crystal	case	theory	remark	E_vac − E_F [eV]
HfSeTe	sheet, on the lattice of VSeTe	MS2	doubtful	4.97
CGePbTe	sheet, -2% biaxial strain in its plane	rSCAN	doubtful	3.10
SSe3SnZr	sheet	PBEsol	-	5.95
Se4SnW	sheet	rSCAN	-	5.34
S2Se2TaV	sheet	PBE	-	5.12
molybdenum disulphide (MoS2)	sheet, +1% biaxial strain in its plane	PBE	-	5.84
MoNbSe4	sheet, +2.25% biaxial strain in its plane	LDA	-	5.82
NbS4W	sheet	PBE+SOC	-	5.88
C2CoN2S2	sheet, +6% uniaxial strain in its plane, at right angles to a shortest lattice vector, other dimensions held	PBE	-	5.12
BiFeSbTe4	sheet	HSEsol	doubtful: this k-mesh is coarse for a metal	4.56
SbVSe4	sheet, -0.8% uniaxial strain in its plane, at right angles to a shortest lattice vector	PBE	-	5.31
Se4SnV	sheet	PBE	-	5.42
S2TaTe2Ti	sheet, -2% biaxial strain in its plane	LDA	-	4.82
GeSc2SeTe3	sheet	PBE	doubtful	5.67
NbS2Se2W	sheet, +1.5% biaxial strain in its plane	revPBE	doubtful	5.66
MoReS4	sheet, +3% biaxial strain in its plane	PBE	-	4.36
lanthanum dibromide (LaBr2)	sheet	PBE	-	4.00
GaNaSSe	sheet	PBE	doubtful	5.02
MoTe4W	sheet, -0.75% biaxial strain in its plane	PBEsol	-	4.41
GeIn2Te4	sheet, -1.5% biaxial strain in its plane	WC	-	4.95
SnTaTe4	sheet	PBEsol	-	4.94
Ge2MnTe4	sheet	PBEsol	doubtful	4.05
ReSSe	sheet	HSE03	doubtful: this k-mesh is coarse for a metal	4.57
MoSe4Zr	sheet, on the lattice of MoReSe4	r²SCAN	-	5.56